Relaxed structures from a DFT study of AlH(CH3) adsorbed on Al-terminated Al3Ti(110) precovered with 3.6 N(CH3)2 per nm²

They can include metastable forms and reference structures, such as a clean host or a free molecule. Learned potentials proposed many of the starting structures, and made any amorphous part.

A slab (Al67C11H34N5Ti18), relaxed in rev-vdW-DF2 with the first 48 atoms held:
135
Lattice="10.842 0 0 -2.7105 12.9145 0 0 0 25" pbc="T T F"
Al 1.355 2.152 6
Al 4.066 2.152 6
Al 6.776 2.152 6
Al 9.487 2.152 6
Al -1.355 6.457 6
Al 1.355 6.457 6
Al 4.066 6.457 6
Al 6.776 6.457 6
Al -1.355 10.762 6
Al 1.355 10.762 6
Al 4.066 10.762 6
Al 6.776 10.762 6
Al 0 0 7.355
Ti 2.711 0 7.355
Al 5.421 0 7.355
Ti 8.132 0 7.355
Ti 0 4.305 7.355
Al 2.71 4.305 7.355
Ti 5.421 4.305 7.355
Al 8.132 4.305 7.355
Al 0 8.61 7.355
Ti 2.711 8.61 7.355
Al 5.421 8.61 7.355
Ti 8.131 8.61 7.355
Al 1.355 2.152 8.71
Al 4.066 2.152 8.71
Al 6.776 2.152 8.71
Al 9.487 2.152 8.71
Al -1.355 6.457 8.71
Al 1.355 6.457 8.71
Al 4.066 6.457 8.71
Al 6.776 6.457 8.71
Al -1.355 10.762 8.71
Al 1.355 10.762 8.71
Al 4.066 10.762 8.71
Al 6.776 10.762 8.71
Ti 0 0 10.066
Al 2.711 0 10.066
Ti 5.421 0 10.066
Al 8.132 0 10.066
Al 0 4.305 10.066
Ti 2.71 4.305 10.066
Al 5.421 4.305 10.066
Ti 8.132 4.305 10.066
Ti 0 8.61 10.066
Al 2.711 8.61 10.066
Ti 5.421 8.61 10.066
Al 8.131 8.61 10.066
Al 9.481 6.455 11.349
Al 1.359 2.157 11.444
Al 4.054 2.168 11.425
Al 6.781 2.166 11.421
Al 9.484 2.163 11.432
Al 1.347 6.46 11.449
Al 4.073 6.461 11.362
Al 6.779 6.458 11.375
Al -1.349 10.751 11.444
Al 1.375 10.77 11.406
Al 4.054 10.771 11.369
Al 6.776 10.751 11.386
Ti -0.008 4.344 12.743
Ti 2.725 8.55 12.724
Ti 0.012 12.857 12.746
Ti 5.425 12.891 12.711
Ti 5.429 4.316 12.766
Ti 8.123 8.602 12.777
Al 5.427 0.019 12.906
Al 2.708 4.338 12.865
Al 8.132 4.312 12.859
Al 5.399 8.644 12.934
Al 0.029 8.633 12.989
Al -2.692 12.898 13.114
Al -1.358 6.471 13.938
Al 4.091 6.452 13.981
Al 6.763 6.47 13.988
Al 4.065 10.82 14.028
Al 4.112 2.182 14.116
Al 6.789 2.196 14.148
Al 1.335 2.284 14.146
Al 9.53 2.259 14.137
Al 1.383 10.778 14.117
Al 6.709 10.797 14.076
Al -1.329 10.736 14.256
Al 1.353 6.396 14.416
N 2.747 2.222 15.58
N 8.171 2.285 15.62
Al 7.792 8.912 15.575
N 2.798 10.785 15.576
H 2.836 8.675 15.692
H 6.62 10.286 15.733
H 2.619 0.115 15.812
H 8.049 4.395 15.844
H 8.293 0.183 15.901
H 2.906 4.316 15.865
H 2.771 12.872 15.963
H -0.102 8.672 16.146
N -1.62 10.174 16.179
N 1.3 6.328 16.282
C 2.989 9.543 16.348
C 2.633 1.026 16.432
H -0.716 5.71 16.362
C 8.305 1.107 16.5
C 2.847 3.399 16.462
C 8.119 3.493 16.469
C 2.834 11.919 16.511
H 8.061 11.902 16.63
H 3.331 6.799 16.659
C -0.501 9.456 16.81
H 4.013 9.492 16.767
H 1.701 1.069 17.024
C 0.141 5.892 17.031
H 6.238 7.382 17
H 3.483 0.969 17.136
H 9.257 1.151 17.063
H 3.749 3.327 17.097
H 1.961 3.465 17.118
H 7.235 3.461 17.132
H 9.026 3.565 17.096
H 0.318 10.158 17.05
C -2.101 11.197 17.128
H 3.771 11.905 17.095
H 7.479 1.074 17.231
C 2.403 6.544 17.196
C 7.236 7.826 17.151
H 2.274 9.485 17.183
H 1.991 11.861 17.224
H 7.936 6.993 17.335
H -1.251 11.764 17.544
H 0.332 4.945 17.583
H 2.616 5.64 17.804
H -0.172 6.642 17.788
H -0.824 8.981 17.756
H 2.19 7.357 17.922
H 8.203 10.73 17.975
H 7.186 8.431 18.074

A slab (Al67C11H34N5Ti18), relaxed in rev-vdW-DF2 with the first 48 atoms held:
135
Lattice="10.842 0 0 -2.7105 12.9145 0 0 0 25" pbc="T T F"
Al 1.355 2.152 6
Al 4.066 2.152 6
Al 6.776 2.152 6
Al 9.487 2.152 6
Al -1.355 6.457 6
Al 1.355 6.457 6
Al 4.066 6.457 6
Al 6.776 6.457 6
Al -1.355 10.762 6
Al 1.355 10.762 6
Al 4.066 10.762 6
Al 6.776 10.762 6
Al 0 0 7.355
Ti 2.711 0 7.355
Al 5.421 0 7.355
Ti 8.132 0 7.355
Ti 0 4.305 7.355
Al 2.71 4.305 7.355
Ti 5.421 4.305 7.355
Al 8.132 4.305 7.355
Al 0 8.61 7.355
Ti 2.711 8.61 7.355
Al 5.421 8.61 7.355
Ti 8.131 8.61 7.355
Al 1.355 2.152 8.71
Al 4.066 2.152 8.71
Al 6.776 2.152 8.71
Al 9.487 2.152 8.71
Al -1.355 6.457 8.71
Al 1.355 6.457 8.71
Al 4.066 6.457 8.71
Al 6.776 6.457 8.71
Al -1.355 10.762 8.71
Al 1.355 10.762 8.71
Al 4.066 10.762 8.71
Al 6.776 10.762 8.71
Ti 0 0 10.066
Al 2.711 0 10.066
Ti 5.421 0 10.066
Al 8.132 0 10.066
Al 0 4.305 10.066
Ti 2.71 4.305 10.066
Al 5.421 4.305 10.066
Ti 8.132 4.305 10.066
Ti 0 8.61 10.066
Al 2.711 8.61 10.066
Ti 5.421 8.61 10.066
Al 8.131 8.61 10.066
Al 1.359 2.15 11.408
Al 9.489 2.135 11.398
Al 4.054 2.156 11.416
Al 6.766 2.156 11.384
Al -1.348 6.466 11.411
Al 1.35 6.457 11.421
Al 4.079 6.465 11.423
Al 6.77 6.469 11.416
Al -1.355 10.767 11.359
Al 1.366 10.764 11.402
Al 4.051 10.779 11.403
Al 6.769 10.768 11.448
Ti -0.006 4.282 12.701
Ti 5.411 4.278 12.697
Ti 2.711 8.554 12.716
Ti 8.146 8.621 12.749
Ti -0.016 12.875 12.718
Al 5.373 0.006 12.853
Al 2.7 4.313 12.912
Al 0.03 8.557 12.88
Al 5.424 8.61 12.93
Ti 5.39 12.905 12.935
Al 8.114 4.361 12.988
Al -2.699 12.856 12.98
Al 6.732 2.236 13.992
Al 9.533 2.305 14.002
Al -1.291 10.697 13.95
Al 1.349 2.181 14.115
Al 4.066 2.184 14.127
Al 6.804 6.521 14.107
Al 9.451 6.512 14.104
Al 4.037 10.693 14.079
Al 1.355 10.774 14.092
Al 4.06 6.441 14.159
Al 1.333 6.472 14.183
Al 6.89 10.668 14.245
H 4.771 12.538 14.674
Al 8.87 0.28 15.565
N 2.697 2.266 15.627
N 5.484 6.45 15.62
N -0.116 6.516 15.646
N 2.716 10.829 15.619
H 5.408 0.03 15.843
H 2.716 0.167 15.919
H 5.581 4.34 15.861
H -0.152 4.408 15.908
H 2.693 4.376 15.892
H 5.378 8.536 15.887
H -0.125 8.623 15.9
H 2.596 8.729 15.921
H -1.94 12.17 16.077
N 6.908 11.461 16.154
C 2.667 1.092 16.515
C 2.681 3.455 16.494
C -0.263 5.325 16.505
C 5.663 5.255 16.466
C 5.519 7.629 16.491
C -0.234 7.709 16.502
C 2.58 9.659 16.51
C 2.691 12.035 16.463
H 5.063 10.599 16.728
C 8.239 11.624 16.762
H 6.66 5.266 16.948
H 8.102 2.284 17.043
H 9.579 5.309 16.981
H -1.227 7.737 16.992
H 6.495 7.701 17.01
H -2.143 10.64 16.981
H 1.74 1.089 17.118
H 1.775 3.455 17.125
H 1.629 9.718 17.066
H 1.781 12.037 17.088
H 3.558 12.066 17.145
H 3.523 1.117 17.212
H 3.56 3.453 17.163
C 6.047 10.818 17.16
C 8.487 1.274 17.257
H 4.9 5.233 17.265
H 0.496 5.332 17.308
H 4.722 7.58 17.256
H 0.539 7.697 17.291
H 3.393 9.624 17.256
H 6.494 9.87 17.503
H 8.17 12.19 17.71
H 7.749 0.773 17.906
H 9.408 1.402 17.853
H 5.911 11.468 18.043

A slab (Al67C11H34N5Ti18), relaxed in rev-vdW-DF2 with the first 48 atoms held:
135
Lattice="10.842 0 0 -2.7105 12.9145 0 0 0 25" pbc="T T F"
Al 1.355 2.152 6
Al 4.066 2.152 6
Al 6.776 2.152 6
Al 9.487 2.152 6
Al -1.355 6.457 6
Al 1.355 6.457 6
Al 4.066 6.457 6
Al 6.776 6.457 6
Al -1.355 10.762 6
Al 1.355 10.762 6
Al 4.066 10.762 6
Al 6.776 10.762 6
Al 0 0 7.355
Ti 2.711 0 7.355
Al 5.421 0 7.355
Ti 8.132 0 7.355
Ti 0 4.305 7.355
Al 2.71 4.305 7.355
Ti 5.421 4.305 7.355
Al 8.132 4.305 7.355
Al 0 8.61 7.355
Ti 2.711 8.61 7.355
Al 5.421 8.61 7.355
Ti 8.131 8.61 7.355
Al 1.355 2.152 8.71
Al 4.066 2.152 8.71
Al 6.776 2.152 8.71
Al 9.487 2.152 8.71
Al -1.355 6.457 8.71
Al 1.355 6.457 8.71
Al 4.066 6.457 8.71
Al 6.776 6.457 8.71
Al -1.355 10.762 8.71
Al 1.355 10.762 8.71
Al 4.066 10.762 8.71
Al 6.776 10.762 8.71
Ti 0 0 10.066
Al 2.711 0 10.066
Ti 5.421 0 10.066
Al 8.132 0 10.066
Al 0 4.305 10.066
Ti 2.71 4.305 10.066
Al 5.421 4.305 10.066
Ti 8.132 4.305 10.066
Ti 0 8.61 10.066
Al 2.711 8.61 10.066
Ti 5.421 8.61 10.066
Al 8.131 8.61 10.066
Al 6.771 6.455 11.35
Al 4.057 2.159 11.422
Al 6.789 2.164 11.425
Al 9.488 2.166 11.437
Al 1.35 6.453 11.431
Al 4.067 6.456 11.358
Al 9.473 6.471 11.399
Al -1.359 10.75 11.447
Al 1.371 10.763 11.399
Al 4.055 10.772 11.401
Al 6.766 10.767 11.372
Al 1.361 2.155 11.453
Ti 2.713 8.535 12.726
Ti 8.079 8.596 12.725
Ti 5.439 12.901 12.712
Ti 5.425 4.3 12.76
Ti -0.007 4.366 12.761
Ti 0.012 12.834 12.755
Al 5.435 0.003 12.906
Al 2.71 4.316 12.863
Al 8.131 4.333 12.887
Al 5.371 8.614 12.927
Al 0.006 8.589 12.961
Al -2.688 12.907 13.111
Al 6.72 6.452 13.938
Al 4.083 6.443 13.973
Al 6.749 10.74 13.964
Al 4.112 2.153 14.113
Al 9.527 2.27 14.146
Al -1.362 6.495 14.119
Al 1.39 10.764 14.106
Al 4.117 10.813 14.069
Al 6.791 2.181 14.151
Al 1.331 2.288 14.164
Al -1.364 10.667 14.256
Al 1.393 6.325 14.441
Al 8.152 8.421 15.514
N 2.757 2.163 15.585
N 8.165 2.289 15.632
N 2.794 10.789 15.573
H 2.798 8.681 15.7
H 2.589 0.049 15.764
H -1.488 7.095 15.755
H 8.324 0.189 15.909
H 2.956 4.245 15.939
H 8.022 4.398 15.87
H 2.783 12.877 15.956
H 0.216 8.866 16.235
N -1.593 9.973 16.15
N 1.445 6.191 16.303
C 2.616 0.945 16.405
H -0.389 5.159 16.419
C 2.972 9.55 16.35
C 8.32 1.111 16.51
C 2.933 3.305 16.502
C 8.081 3.49 16.487
H 7.53 11.168 16.543
C 2.846 11.925 16.505
H 3.416 6.897 16.627
H 3.998 9.481 16.759
H 6.515 6.933 16.928
C -0.371 9.559 16.857
H 1.681 0.989 16.995
C 6.925 7.954 17.021
C 8.469 10.858 17.036
H 3.46 0.856 17.111
H 9.273 1.171 17.071
H 3.877 3.198 17.069
H 7.18 3.447 17.126
H 8.969 3.564 17.141
C 0.362 5.616 17.076
H 6.064 8.64 17.082
H 0.252 10.439 17.105
H 3.789 11.906 17.078
H 7.496 1.063 17.244
H 2.099 3.349 17.223
C 2.536 6.542 17.187
H 2.268 9.509 17.197
H 2.013 11.872 17.229
H -1.805 11.772 17.28
H -0.155 6.372 17.708
H 0.732 4.828 17.765
H 2.867 5.668 17.787
H -0.618 9.042 17.803
H 2.252 7.328 17.919
H 7.457 7.997 17.988
H 8.209 10.347 17.979

A slab (Al67C11H34N5Ti18), relaxed in rev-vdW-DF2 with the first 48 atoms held:
135
Lattice="10.842 0 0 -2.7105 12.9145 0 0 0 25" pbc="T T F"
Al 1.355 2.152 6
Al 4.066 2.152 6
Al 6.776 2.152 6
Al 9.487 2.152 6
Al -1.355 6.457 6
Al 1.355 6.457 6
Al 4.066 6.457 6
Al 6.776 6.457 6
Al -1.355 10.762 6
Al 1.355 10.762 6
Al 4.066 10.762 6
Al 6.776 10.762 6
Al 0 0 7.355
Ti 2.711 0 7.355
Al 5.421 0 7.355
Ti 8.132 0 7.355
Ti 0 4.305 7.355
Al 2.71 4.305 7.355
Ti 5.421 4.305 7.355
Al 8.132 4.305 7.355
Al 0 8.61 7.355
Ti 2.711 8.61 7.355
Al 5.421 8.61 7.355
Ti 8.131 8.61 7.355
Al 1.355 2.152 8.71
Al 4.066 2.152 8.71
Al 6.776 2.152 8.71
Al 9.487 2.152 8.71
Al -1.355 6.457 8.71
Al 1.355 6.457 8.71
Al 4.066 6.457 8.71
Al 6.776 6.457 8.71
Al -1.355 10.762 8.71
Al 1.355 10.762 8.71
Al 4.066 10.762 8.71
Al 6.776 10.762 8.71
Ti 0 0 10.066
Al 2.711 0 10.066
Ti 5.421 0 10.066
Al 8.132 0 10.066
Al 0 4.305 10.066
Ti 2.71 4.305 10.066
Al 5.421 4.305 10.066
Ti 8.132 4.305 10.066
Ti 0 8.61 10.066
Al 2.711 8.61 10.066
Ti 5.421 8.61 10.066
Al 8.131 8.61 10.066
Al 1.359 2.149 11.409
Al 9.49 2.136 11.394
Al 4.054 2.156 11.416
Al 6.766 2.155 11.386
Al -1.348 6.466 11.41
Al 1.351 6.457 11.421
Al 4.079 6.465 11.422
Al 6.77 6.47 11.416
Al -1.355 10.767 11.358
Al 1.367 10.765 11.402
Al 4.052 10.779 11.403
Al 6.77 10.767 11.448
Ti -0.006 4.284 12.699
Ti 5.411 4.277 12.698
Ti 2.712 8.554 12.716
Ti 8.147 8.62 12.747
Ti -0.015 12.874 12.718
Al 5.375 0.006 12.854
Al 2.7 4.313 12.913
Al 0.031 8.556 12.88
Al 5.424 8.609 12.929
Ti 5.394 12.905 12.94
Al 8.112 4.364 12.987
Al -2.698 12.854 12.987
Al -1.289 10.695 13.947
Al 6.734 2.234 13.995
Al 9.53 2.309 13.995
Al 1.346 2.185 14.113
Al 4.065 2.182 14.128
Al 6.804 6.522 14.108
Al 9.452 6.512 14.104
Al 4.038 10.696 14.08
Al 1.357 10.773 14.091
Al 4.059 6.442 14.158
Al 1.334 6.472 14.184
Al 6.892 10.653 14.244
H 4.792 12.54 14.686
Al 8.915 0.266 15.555
N 2.692 2.262 15.625
N -0.116 6.516 15.646
N 5.483 6.451 15.619
N 2.715 10.834 15.62
H 5.404 0.035 15.838
H 2.698 0.162 15.908
H 5.58 4.342 15.861
H -0.151 4.408 15.908
H 2.698 4.372 15.896
H 5.374 8.537 15.886
H -0.126 8.622 15.901
H 2.594 8.734 15.925
H -1.906 12.079 16.106
N 6.918 11.435 16.156
C 2.643 1.084 16.508
C 2.68 3.449 16.496
C -0.262 5.325 16.505
C 5.659 5.256 16.467
C 5.516 7.631 16.49
C -0.234 7.708 16.502
C 2.577 9.666 16.513
C 2.686 12.042 16.461
H 5.043 10.623 16.708
C 8.247 11.553 16.78
H 8.286 2.32 17.037
H 6.655 5.268 16.951
H 9.58 5.309 16.981
H -1.227 7.735 16.993
H 6.492 7.704 17.009
H -2.172 10.555 17.003
H 1.706 1.083 17.095
H 1.773 3.451 17.125
H 1.623 9.725 17.066
H 1.774 12.045 17.083
H 3.551 12.077 17.145
H 3.487 1.102 17.219
C 8.568 1.275 17.247
H 3.557 3.44 17.167
C 6.025 10.823 17.154
H 4.894 5.234 17.262
H 0.497 5.332 17.308
H 4.719 7.581 17.255
H 0.54 7.697 17.291
H 3.388 9.632 17.262
H 6.443 9.868 17.514
H 8.185 12.121 17.729
H 7.757 0.835 17.853
H 9.469 1.307 17.885
H 5.892 11.485 18.029

A slab (Al67C11H34N5Ti18), relaxed in rev-vdW-DF2 with the first 48 atoms held:
135
Lattice="10.842 0 0 -2.7105 12.9145 0 0 0 25" pbc="T T F"
Al 1.355 2.152 6
Al 4.066 2.152 6
Al 6.776 2.152 6
Al 9.487 2.152 6
Al -1.355 6.457 6
Al 1.355 6.457 6
Al 4.066 6.457 6
Al 6.776 6.457 6
Al -1.355 10.762 6
Al 1.355 10.762 6
Al 4.066 10.762 6
Al 6.776 10.762 6
Al 0 0 7.355
Ti 2.711 0 7.355
Al 5.421 0 7.355
Ti 8.132 0 7.355
Ti 0 4.305 7.355
Al 2.71 4.305 7.355
Ti 5.421 4.305 7.355
Al 8.132 4.305 7.355
Al 0 8.61 7.355
Ti 2.711 8.61 7.355
Al 5.421 8.61 7.355
Ti 8.131 8.61 7.355
Al 1.355 2.152 8.71
Al 4.066 2.152 8.71
Al 6.776 2.152 8.71
Al 9.487 2.152 8.71
Al -1.355 6.457 8.71
Al 1.355 6.457 8.71
Al 4.066 6.457 8.71
Al 6.776 6.457 8.71
Al -1.355 10.762 8.71
Al 1.355 10.762 8.71
Al 4.066 10.762 8.71
Al 6.776 10.762 8.71
Ti 0 0 10.066
Al 2.711 0 10.066
Ti 5.421 0 10.066
Al 8.132 0 10.066
Al 0 4.305 10.066
Ti 2.71 4.305 10.066
Al 5.421 4.305 10.066
Ti 8.132 4.305 10.066
Ti 0 8.61 10.066
Al 2.711 8.61 10.066
Ti 5.421 8.61 10.066
Al 8.131 8.61 10.066
Al 6.776 6.451 11.33
Al 1.376 2.162 11.415
Al 6.794 2.167 11.437
Al 9.493 2.161 11.422
Al 1.351 6.459 11.35
Al 9.479 6.473 11.426
Al -1.369 10.76 11.442
Al 1.36 10.771 11.396
Al 4.043 10.775 11.41
Al 6.755 10.755 11.376
Al 4.072 2.158 11.453
Al 4.07 6.448 11.454
Ti 5.443 4.313 12.749
Ti 2.691 8.548 12.731
Ti 8.085 8.602 12.732
Ti 0.015 12.853 12.749
Ti 5.439 12.897 12.713
Ti 0.007 4.344 12.755
Al 5.433 0.044 12.93
Al 2.723 4.324 12.86
Al 8.149 4.341 12.894
Al -0.009 8.638 12.943
Al 5.354 8.591 12.971
Al -2.689 12.874 13.075
Al 6.739 6.456 13.896
Al 1.346 6.457 13.964
Al 6.761 10.743 13.974
Al 1.317 2.188 14.072
Al 9.527 2.24 14.115
Al 1.41 10.79 14.102
Al 4.123 10.823 14.079
Al 6.79 2.215 14.177
Al 4.095 2.283 14.193
Al -1.348 6.526 14.194
Al -1.333 10.691 14.252
Al 4.064 6.367 14.398
Al 8.141 8.511 15.518
N 2.62 2.189 15.579
N 8.215 2.283 15.63
N 2.808 10.804 15.587
H 2.921 8.696 15.716
H 2.703 0.072 15.756
H 9.32 7.09 15.848
H 8.294 0.177 15.9
H 8.156 4.395 15.873
H 2.567 4.279 15.952
H 2.753 12.895 15.959
H 0.274 8.858 16.12
N -1.51 10.003 16.147
H 5.96 5.148 16.213
N 4.086 6.107 16.245
C 2.555 0.961 16.39
C 3.035 9.573 16.37
C 8.351 1.098 16.501
C 2.394 3.335 16.483
C 8.267 3.488 16.483
C 2.83 11.947 16.514
H 5.887 7.802 16.631
H 7.731 11.326 16.617
H 2.189 6.925 16.704
C -0.279 9.528 16.794
H 4.056 9.556 16.792
H 1.566 0.884 16.88
H 1.357 3.323 16.87
C 5.141 5.37 16.913
H 9.325 1.114 17.028
H 9.236 3.547 17.013
C 6.795 8.319 16.973
H 0.37 10.383 17.061
C -2.194 10.922 17.076
H 3.768 11.951 17.096
H 3.329 0.976 17.179
H 7.457 3.464 17.235
C 3.075 6.5 17.205
H 2.321 9.494 17.206
H 1.992 11.885 17.23
H 7.552 1.085 17.264
H 3.08 3.28 17.344
H 4.786 4.399 17.317
H 6.478 9.317 17.319
H -1.537 11.769 17.332
H -0.509 8.971 17.723
H 2.723 5.638 17.808
H 5.561 5.938 17.767
H 7.192 7.779 17.849
H 3.461 7.25 17.928
H 8.372 10.407 18.012

A slab (Al66C10H30N5Ti18), relaxed in rev-vdW-DF2 with the first 48 atoms held:
129
Lattice="10.842 0 0 -2.7105 12.9145 0 0 0 25" pbc="T T F"
Al 1.355 2.152 6
Al 4.066 2.152 6
Al 6.776 2.152 6
Al 9.487 2.152 6
Al -1.355 6.457 6
Al 1.355 6.457 6
Al 4.066 6.457 6
Al 6.776 6.457 6
Al -1.355 10.762 6
Al 1.355 10.762 6
Al 4.066 10.762 6
Al 6.776 10.762 6
Al 0 0 7.355
Ti 2.711 0 7.355
Al 5.421 0 7.355
Ti 8.132 0 7.355
Ti 0 4.305 7.355
Al 2.71 4.305 7.355
Ti 5.421 4.305 7.355
Al 8.132 4.305 7.355
Al 0 8.61 7.355
Ti 2.711 8.61 7.355
Al 5.421 8.61 7.355
Ti 8.131 8.61 7.355
Al 1.355 2.152 8.71
Al 4.066 2.152 8.71
Al 6.776 2.152 8.71
Al 9.487 2.152 8.71
Al -1.355 6.457 8.71
Al 1.355 6.457 8.71
Al 4.066 6.457 8.71
Al 6.776 6.457 8.71
Al -1.355 10.762 8.71
Al 1.355 10.762 8.71
Al 4.066 10.762 8.71
Al 6.776 10.762 8.71
Ti 0 0 10.066
Al 2.711 0 10.066
Ti 5.421 0 10.066
Al 8.132 0 10.066
Al 0 4.305 10.066
Ti 2.71 4.305 10.066
Al 5.421 4.305 10.066
Ti 8.132 4.305 10.066
Ti 0 8.61 10.066
Al 2.711 8.61 10.066
Ti 5.421 8.61 10.066
Al 8.131 8.61 10.066
Al 1.361 2.15 11.41
Al 4.046 2.155 11.414
Al 6.765 2.155 11.402
Al 9.485 2.151 11.406
Al -1.348 6.462 11.424
Al 1.354 6.46 11.429
Al 4.081 6.47 11.434
Al 6.774 6.468 11.431
Al -1.348 10.764 11.358
Al 1.37 10.765 11.409
Al 4.054 10.772 11.395
Al 6.779 10.773 11.448
Ti -0.011 4.265 12.724
Ti 5.416 4.26 12.731
Ti 2.72 8.582 12.722
Ti -0.009 12.866 12.701
Ti 8.145 8.645 12.75
Ti 5.408 12.904 12.76
Al 5.398 0.004 12.868
Al 2.706 4.303 12.944
Al 0.03 8.586 12.884
Al 5.422 8.655 12.932
Al 8.123 4.321 13.026
Al 8.131 12.904 12.957
Al 6.77 2.137 14.049
Al -1.324 10.731 13.969
Al 4.051 2.129 14.137
Al 9.458 2.135 14.053
Al 1.311 2.189 14.103
Al 6.815 6.54 14.123
Al 9.456 6.524 14.12
Al 1.358 10.785 14.12
Al 4.072 10.832 14.097
Al 1.359 6.484 14.17
Al 4.061 6.485 14.16
Al 6.8 10.8 14.327
N 2.642 2.135 15.613
N -0.062 6.52 15.628
N 5.479 6.492 15.617
N 2.729 10.885 15.61
H 2.544 0.017 15.804
H 5.382 0.085 15.843
H 5.495 4.37 15.791
H -0.117 4.407 15.855
H -0.036 8.624 15.924
H 2.77 8.784 15.926
H 2.721 4.229 15.967
H 5.504 8.59 15.983
N 7.019 10.994 16.164
H 5.856 12.745 16.27
C 2.476 0.916 16.434
C 5.583 5.262 16.429
H 8.246 9.309 16.415
C 2.665 3.287 16.533
C -0.187 5.315 16.473
C 5.54 7.642 16.538
C -0.104 7.698 16.514
C 2.774 9.717 16.511
C 2.749 12.092 16.459
H 1.488 0.918 16.933
H 6.559 5.221 16.95
C 6.525 12.137 16.898
H 9.678 5.306 16.994
C 7.895 10.184 16.981
H 3.685 12.143 17.039
H 6.481 7.617 17.117
H -1.049 7.716 17.087
H 3.686 9.749 17.133
H 3.254 0.871 17.216
H 3.539 3.222 17.206
H 1.755 3.299 17.157
H 4.786 5.239 17.194
H 0.609 5.297 17.238
H 0.733 7.667 17.234
H 1.901 9.721 17.188
H 1.906 12.068 17.17
H 7.352 12.8 17.238
H 4.698 7.608 17.252
H -2.051 10.749 17.327
H 5.972 11.83 17.813
H 7.38 9.821 17.897
